Computed values

Q: What does rev-vdW-DF2 give for a two-dimensional structure of ZrHfS$_{2}$Te$_{2}$ (P2/m) (layer number N = 1)?
A: The E$_{vac}$ − E$_{F}$ is 5.18 eV.

Q: What does r2SCAN+SOC give for Cu$_{4}$Ag$_{5}$(010) surface (Fmm2) (d$_{slab}$ = 5.9 Å)?
A: The E$_{vac}$ − E$_{F}$ is 4.32 eV.

Task: estimate the N12 result for a (010) film of HfCo6Zn5 (about 12 Å thick ({110} on the underlying cubic axes)).
Answer: E$_{vac}$ − E$_{F}$ 4.31 eV

Task: estimate the r2SCAN result for Sb substituting for Se (next to 1 Mo and 2 Ti) in a sheet of Ti2ZrMoSe8 (1 in 16) (remark: doubtful).
Answer: E$_{vac}$ − E$_{F}$ 5.53 eV